Calculations on a Cu vacancy in orthorhombic copper tantalum sulfide (CuTaS3) (space group Pnma, no. 62) with r2SCAN, against HSE06's band edges yield a donor energy level below the bottom of the conduction band of 1.04 eV, an acceptor ionization energy ΔEA from the valence band edge of 0.10 eV and a depth of the deepest CTL from the closest band edge of 0.10 eV.